[r2SCAN] rhombohedral Ba2LaTaO6 (R-3, #148), -2% (0001) biaxial strain: atomic volume = 15.9 A^3/atom